Relaxed structures from a DFT study of the aqueous oxidation of the Si-Si bond of SiH2F-SiH3 (a cluster model of silicon) by peracetic acid with HF; 3 further explicit waters, its parts already together, multistep oxidation

They can include metastable forms and fragments. Learned potentials proposed many of the starting structures.

The reactants' complex (2 C, 2 F, 16 H, 6 O and 2 Si atoms, singlet), relaxed in B3LYP-D4 in a continuum of water:
28
pbc="F F F"
F -3.559 1.178 0.751
Si -2.16 1.35 -0.117
Si -0.657 2.474 1.295
O 0.697 -2.654 -0.828
O -0.474 -2.642 -0.008
C -0.315 -1.935 1.132
C -1.535 -2.04 1.993
O 0.696 -1.322 1.408
F 0.056 1.57 -1.617
O 2.349 1.701 -1.092
O 2.973 -0.582 0.022
O 0.01 -0.935 -2.678
H -2.575 2.116 -1.312
H -1.79 -0.038 -0.46
H -0.264 3.774 0.693
H -1.305 2.741 2.607
H 0.564 1.666 1.528
H 0.45 -1.985 -1.55
H -2.406 -2.397 1.43
H -1.738 -1.058 2.441
H -1.314 -2.751 2.807
H 2.151 -0.958 0.414
H 1.117 1.656 -1.354
H 2.528 2.405 -0.447
H 3.247 -1.22 -0.654
H 2.611 0.83 -0.648
H 0.011 -0.014 -2.332
H 0.63 -0.929 -3.424

The products' complex (2 C, 2 F, 16 H, 6 O and 2 Si atoms, singlet), relaxed in B3LYP-D4 in a continuum of water:
28
pbc="F F F"
F -1.877 1.088 -1.908
Si -1.675 1.369 -0.126
Si 0.298 3.051 -1.749
O -0.223 2.186 -0.436
O 0.58 -1.004 2.408
C 0.1 -2.163 2.01
C -0.614 -2.923 3.085
O 0.211 -2.586 0.856
F -1.515 1.607 1.571
O -0.251 -0.769 -2.874
O 1.738 0.633 0.623
O 1.409 -1.322 -1.045
H -2.926 2.161 -0.17
H -1.595 -0.099 0.037
H -0.777 3.938 -2.253
H 1.44 3.875 -1.284
H 0.766 2.165 -2.841
H 1.095 1.334 0.353
H -0.826 -3.947 2.756
H -1.562 -2.404 3.304
H -0.017 -2.926 4.008
H 1.021 -0.464 1.687
H 0.73 -1.071 -1.796
H 0.202 -0.399 -3.648
H -0.878 -0.065 -2.571
H 2.561 1.077 0.878
H 0.917 -1.858 -0.329
H 1.669 -0.483 -0.547

An intermediate (2 C, 2 F, 16 H, 6 O and 2 Si atoms, singlet), relaxed in B3LYP-D4 in a continuum of water:
28
pbc="F F F"
F -3.413 2.386 -1.089
Si -2.047 1.401 -1.456
Si -1.375 1.24 0.791
O -0.062 -2.187 -1.224
O -0.889 -2.3 -0.064
C -0.181 -2.414 1.081
C -1.096 -2.627 2.246
O 1.032 -2.362 1.131
F -0.478 0.249 -1.962
O 1.898 0.966 -1.59
O 2.893 -1.091 -0.477
O 1.923 3.048 -0.056
H -1.4 2.39 -2.349
H -2.832 0.308 -2.075
H -1.241 2.604 1.377
H -2.421 0.535 1.584
H -0.089 0.529 1.01
H -0.26 -1.249 -1.518
H -0.925 -3.645 2.631
H -2.151 -2.509 1.97
H -0.824 -1.911 3.035
H 3.586 -0.889 0.171
H 0.928 0.72 -1.766
H 1.904 1.772 -0.964
H 2.193 -1.569 0.027
H 2.325 0.156 -1.103
H 1.163 3.623 -0.244
H 1.838 2.825 0.885

The products' complex (2 C, 2 F, 16 H, 6 O and 2 Si atoms, singlet), relaxed in B3LYP-D4 in a continuum of water:
28
pbc="F F F"
F 0.56 0.004 4.055
Si -0.059 -0.231 2.563
Si 2.247 -1.275 0.771
O 1.237 -0.205 1.555
O -1.29 -0.507 0.114
C -1.313 -1.431 -0.694
C -1.467 -2.874 -0.31
O -1.178 -1.233 -1.995
F 2.051 1.651 -2.071
O -0.678 1.25 -2.621
O 1.349 2.309 0.148
O -1.304 2.757 -0.342
H -0.918 0.935 2.338
H -0.692 -1.555 2.638
H 3.6 -0.68 0.761
H 1.76 -1.468 -0.612
H 2.243 -2.565 1.499
H 1.359 1.514 0.719
H -2.186 -3.374 -0.974
H -1.781 -2.962 0.737
H -0.493 -3.375 -0.44
H 0.295 1.349 -2.596
H -0.991 1.816 -1.881
H -1.004 -0.251 -2.206
H 0.389 2.532 0.04
H 1.784 1.926 -1.122
H -1.868 2.279 0.288
H -1.65 3.664 -0.363

An intermediate (2 C, 2 F, 16 H, 6 O and 2 Si atoms, singlet), relaxed in B3LYP-D4 in a continuum of water:
28
pbc="F F F"
F 0.977 -2.279 3.769
Si 0.475 -1.344 2.403
Si 2.682 -0.774 1.771
O 0.024 -0.296 0.795
O -1.399 -0.337 0.563
C -1.725 -0.688 -0.687
C -3.212 -0.678 -0.878
O -0.913 -0.956 -1.556
F 2.273 1.61 -1.733
O 1.726 -0.69 -2.01
O 0.469 2.073 0.072
O -1.714 2.694 -1.144
H -0.359 -0.413 3.204
H -0.228 -2.479 1.756
H 3.644 -1.012 2.881
H 2.83 0.645 1.347
H 3.125 -1.614 0.619
H 1.188 1.998 -0.621
H -3.462 0.182 -1.519
H -3.748 -0.591 0.074
H -3.507 -1.596 -1.405
H 2.057 0.581 -1.86
H 0.786 -0.811 -1.71
H 2.27 -1.247 -1.429
H 0.325 1.102 0.437
H -0.396 2.331 -0.415
H -1.721 2.301 -2.032
H -2.471 2.288 -0.69
